compound & method & remark & log10 of the desorption rate constant in s⁻¹ at 200 °C & log10 of the desorption rate constant in s⁻¹ at 300 °C & log10 of the desorption rate constant in s⁻¹ at 400 °C \\
\hline
atomic Cl adsorbed on Si-terminated C49-TiSi2(021) (axes a < c < b) & detailed balance with unit sticking on optB88-vdW//rev-vdW-DF2 & the same calculation in rev-vdW-DF2 missed its lab check on binding energies & -24.7 & -17.8 & -13.1 \\
C₂H₄_ads on molybdenum (111) & detailed balance with unit sticking on r2SCAN+rVV10//rev-vdW-DF2 & the same calculation in rev-vdW-DF2 missed its lab check on binding energies & -2.4 & 0.9 & 3.1 \\